[SevenNet-l3i5 (machine-learned potential)] Ga3In2As3Sb2 (R3m): B0 = 44 GPa
[PET-OMat-S+D3(BJ) (machine-learned potential)] Pt3SnS8 (P-3m1): B0 = 58 GPa
[MACE-MPA-0 (machine-learned potential)] Mn3Cu3Sn2 (Amm2): B0 = 75 GPa
[DFT-PBE] Sn2SiGeO8 (Pm): B0 = 199 GPa